Simulation summary

* interstitial H in amorphous In-Sn-Zn oxide (In:Sn:Zn = 1:1:1), Fermi level at the conduction band minimum, against ½H2: HSE06 hybrid DFT (remark: a learned potential made the glass; not checked against measurements) standard deviation over samples of the formation energy at the most stable site (charge +1) 0.14 eV, standard deviation over samples of the formation energy at the most stable site (charge -1, counting only the hydride at -1) 0.25 eV
* interstitial H in amorphous In-Sn-Zn oxide (In:Sn:Zn = 4:1:1), Fermi level at the conduction band minimum, against ½H2: r2SCAN meta-GGA (remark: a learned potential made the glass; not checked against measurements) standard deviation over samples of the formation energy at the most stable site (charge +1) 0.10 eV, standard deviation over samples of the formation energy at the most stable site (charge -1, counting only the hydride at -1) 0.19 eV